Simulation summary

Calculations on an ordered monolayer of the phosphonic acid C4H11O3P (R-PO(OH)2 → RPO3H* + ½ H2, R = butyl) on unmodified platinum (111) (Γ = 3.75 molecules nm⁻², 1/cell) with BEEF-vdW on rev-vdW-DF2 geometries (remark: not checked against measurements) yield a reaction energy per molecule relative to the uncoated surface and gas-phase molecules (negative = favorable) of -0.57 eV and a bare-substrate work function of 5.92 eV.
Calculations on an ordered monolayer of C6H6O (R-OH → RO* + H*, R = phenyl, H* on a surface anion) on bare AlN(10-10) surface (Γ = 4.32 molecules nm⁻², 2/cell) with BEEF-vdW on rev-vdW-DF2 geometries (remark: not checked against measurements) yield a reaction energy per molecule relative to the uncoated surface and gas-phase molecules (negative = favorable) of -3.14 eV.
Calculations on an ordered monolayer of the phosphonic acid C4H11O3P (R-PO(OH)2 → RPO3H* + H*, R = butyl, H* on a surface anion) on bare GaN(10-10) surface (Γ = 4.06 molecules nm⁻², 2/cell) with optB88-vdW on rev-vdW-DF2 geometries (remark: not checked against measurements; protons moved, so the layer isn't quite the equation's product) yield a reaction energy per molecule relative to the uncoated surface and gas-phase molecules (negative = favorable) of -4.83 eV.
Calculations on an ordered monolayer of the alkyne C10H18 (R-C≡CH → RCC* + ½ H2, R = octyl) on unmodified iridium (111) (Γ = 3.93 molecules nm⁻², 1/cell) with optB88-vdW on rev-vdW-DF2 geometries (remark: not checked against measurements; a thicker slab probably binds a little more strongly) yield a reaction energy per molecule relative to the uncoated surface and gas-phase molecules (negative = favorable) of -2.36 eV.
Calculations on an ordered monolayer of the carboxylic acid C12H24O3 (R-COOH → RCOO* + ½ H2, R = 11-hydroxyundecyl) on unmodified aluminum (111) (Γ = 4.84 molecules nm⁻², 1/cell) with BEEF-vdW on rev-vdW-DF2 geometries (remark: not checked against measurements; a thicker slab binds a little more weakly) yield a reaction energy per molecule relative to the uncoated surface and gas-phase molecules (negative = favorable) of -2.33 eV.
Calculations on an ordered monolayer of the carboxylic acid C13H10O2 (R-COOH → RCOO* + H*, R = biphenyl-4-yl, H* on a surface anion) on clean rutile SnO2(110) (Γ = 2.33 molecules nm⁻², 1/cell) with optB88-vdW on rev-vdW-DF2 geometries (remark: not checked against measurements; sensitive to the slab's thickness) yield a reaction energy per molecule relative to the uncoated surface and gas-phase molecules (negative = favorable) of -3.26 eV.
Calculations on an ordered monolayer of the alkyne C14H26 (R-C≡CH → RCC* + ½ H2, R = dodecyl) on bare NiAl(110) surface (Γ = 4.33 molecules nm⁻², 1/cell) with rev-vdW-DF2 (remark: not checked against measurements) yield a reaction energy per molecule relative to the uncoated surface and gas-phase molecules (negative = favorable) of -2.22 eV, an area-normalised energy of reaction between the uncoated substrate and the vapour (negative when exothermic) of -9.6 eV/nm² and a bare-substrate work function of 4.95 eV.